First-principles data

| compound | space group | system | functional | remark | result |
|---|---|---|---|---|---|
| tetragonal Cu5Au4Pt | No. 123 | - | PET-MAD-S 1.6 (machine-learned potential) | - | volume per atom 14.4 Å^3/atom |
| Si6C5Ge | Pm | P substituting for C (site 5 of 5), 10% P | HSE06 | - | mean density of states in a window of roughly ±0.4 eV centred on E_F 0.098 states/eV per atom |
| monoclinic Sr2SO5 | No. 5 | - | SevenNet-0 (machine-learned potential) | - | VRH shear modulus G 18.13 GPa; E_VRH 47.87 GPa; highest Gamma-point phonon wavenumber of the calculated cell 789.7 cm-1; ν (Hill average) 0.320; aggregate compressional wave velocity V_P 4.207 km s⁻¹; polycrystalline transverse sound velocity 2.163 km s⁻¹ |
| rhombohedral YLa3O6 | No. 148 | P(O) (site 1 of 2), 1 in 24 | MS0 | doubtful: it includes the strain energy of another functional's geometry | substitution energy 7.08 eV |